First-principles data

According to r2SCAN on r2SCAN+rVV10 geometries, a surface As atom (bonded to 3 Ga, and to Hf of the adsorbate; 0.3 Å below the adsorbate-free surface's top heavy atom; one of 2 alike) beside the adsorbed product of the step Hf(NMe2)4 → Hf(NMe2)3* + NMe2* on bare GaAs(110) (coverage 0.74 per nm²) (remark: the product may have lower forms) has a ground-state q$_{Bader}$(As) of -0.92 e, a Bader charge of As with the core hole (hole charge included) of -0.89 e and a max–min spread in initial-state As 3d5/2 chemical shifts among like atoms of 0.10 eV.